Computed values

Q: What does DFT (PBEsol) give for Si diffusion in fcc Rh along the Σ3 (112) symmetric tilt grain boundary with tilt axis [1-10] (remark: the same calculation in r2SCAN missed its lab check)?
A: The segregation energy relative to the most stable site in bulk Rh (negative = favourable) is -0.42 eV.